Simulation summary

KCe2Ag3S6 (space group C2/m) / r²SCAN+rVV10 / effective mass of holes at 22° to the c-axis: 1.3 m₀ / b-axis hole mass m_h,b: 1.8 m₀ / m_h* at 3° from [101]: 2.2 m₀
Au1 Cs5 O2 Pd1 (space group P4/mmm, no. 123) / HSE06 / calculated band-gap energy: 0.66 eV
Yb (space group P63/mmc, no. 194) / r²SCAN / ε_1 at 633 nm: -3.9 / imaginary dielectric function ε_2(633 nm): 18
F2 K1 Na1 (space group R-3m, no. 166) / r²SCAN / 3p-projected electron count per K site in the occupied bands: 6.0 / mean energy of the filled potassium 3p states measured from the valence band edge: -9.79 eV / 2p-projected electron count per F site in the occupied bands: 5.8 / mean energy of the filled fluorine 2p states measured from the valence band edge: -0.46 eV
Hf2 Pt1 V1 (space group P4/mmm, no. 123) / r²SCAN / interband contribution to ε_2 at 0.5 eV: 52 / interband contribution to ε_2 at 0.75 eV: 33 / interband contribution to ε_2 at 1 eV: 23 / interband contribution to ε_2 at 1.25 eV: 18 / interband contribution to ε_2 at 1.5 eV: 21 / interband contribution to ε_2 at 2 eV: 22
C20H16MnN6O10 (space group P-1, no. 2) / r²SCAN+rVV10 / band gap pressure coefficient: -131 meV/GPa / calculated band gap volume deformation potential: 2.10 eV / calculated logarithmic volume derivative of the minimum direct bandgap: 2.19 eV / volume dependence of the magnetic moment, ∂ln m/∂ln V: 0.00 / hydrostatic bulk modulus: 16.1 GPa
Mn2 Si1 (space group P63/mmc, no. 194) / r²SCAN / magnetization M: 2.01 μB/atom
SrTe2 (space group I4/mcm) / r²SCAN + SOC / SOC-induced valence-band spin splitting: 0.00 meV / k-linear spin-splitting coefficient of the valence band: 0.00 eV Å / conduction band spin-splitting energy: 0.00 meV / spin-splitting strength α in the conduction band: 0.00 eV Å